Simulation summary

| crystal | space group | functional | remark | magnetic moment [μ_B/atom] | experimental value |
|---|---|---|---|---|---|
| cubic strontium hafnate | Pm$\bar{3}$m | HSE06 | - | 0.00 | - |
| BaMg$_2$N$_2$ | P$\bar{3}$m1 | PBE | - | 0.00 | - |
| Fe2O3 | Ia-3 | r²SCAN+U | - | 0.00 | Fe2O3 (γ, spinel, Fd-3m): saturation moment per atom = 0.46 μB |
| Hg$_2$MnTe$_3$ | P3m1 | r²SCAN+rVV10 | - | 0.00 | - |
| Ta2Co2NiSi | Cmcm | r2SCAN | - | 0.13 | - |
| cubic antiperovskite Sr$_3$SnO | - | PBE | - | 0.00 | - |
| Ba3Sc2Cr2As2O5 | I4/mmm | r2SCAN | - | 0.00 | - |
| TmIr$_2$PtB | P4/mmm | PBE | 4f moments left out | 0.00 | - |
| NdCuSi | P63/mmc | PBE | 4f moments left out | 0.00 | - |
| zinc-blende manganese(II) selenide | F$\bar{4}$3m | HSE06 | - | 0.00 | - |
| Li$_2$MgSiSe$_4$ | I$\bar{4}$ | HSE06 | - | 0.00 | - |
| ScPt$_2$Cu | Fm$\bar{3}$m | r2SCAN | - | 0.00 | - |
| Cs2PdAs2 | Cmcm | r²SCAN+rVV10 | - | 0.00 | - |
| cesium hexafluorogermanate | Fm$\bar{3}$m | r²SCAN+rVV10 | - | 0.00 | - |
| SrSn4 | Cmcm | PBE | - | 0.00 | - |
| CsVF3 | P63/mmc | HSE06 | - | 0.00 | - |
| LuPaO4 | I41/amd | r2SCAN | - | 0.00 | - |
| ZnBeGe$_2$N$_4$ | Pm | r²SCANh | - | 0.00 | - |
| Pt$_3$Ga | P6$_3$/mmc | r2SCAN | - | 0.00 | - |
| Mn$_3$Sn | P6$_3$/mmc | PBE | - | 0.00 | - |
| Mg$_2$Ir | I4/mmm | PBE | - | 0.00 | - |
| Ru$_2$ZrSi | Fm$\bar{3}$m | r²SCAN+rVV10 | - | 0.00 | - |
| MgIn$_2$ZrN$_4$ | Pmn2$_1$ | r2SCAN | - | 0.00 | - |
| KMgFeH7 | Cmme | PBE | - | 0.00 | - |
| KBi$_2$Br$_7$ | P$\bar{1}$ | HSEsol | - | 0.00 | - |
| LuOsGe | P$\bar{6}$2m | r2SCAN | - | 0.00 | - |
| MnCoNi3Ga4 | P4/mmm | r2SCAN | the magnetic order is undecided | 0.56 | - |
| V$_2$F$_7$ | P2$_1$/c | r²SCAN+U+rVV10 | - | 0.00 | - |
| Cs2LiIr(CN)6 | Fm-3m | r²SCAN+rVV10 | - | 0.00 | - |
| MnSbO$_4$ | I4$_1$md | r²SCAN+rVV10 | - | 0.67 | - |
| K$_2$Tl$_3$I$_5$ | C2/m | r²SCAN+rVV10 | - | 0.00 | - |
| RbAu2As | I41/amd | HSEsol | - | 0.00 | - |